Benchmark for Nd2Pd2O5 (P42/m)

### Density
| source | value | notes |
|---|---|---|
| r²SCANh | 8 g/cm³ | calculated |
| HSE | 8 g/cm³ | calculated |
| lab | 8.074 g/cm³ | X-ray density, X-ray powder diffraction |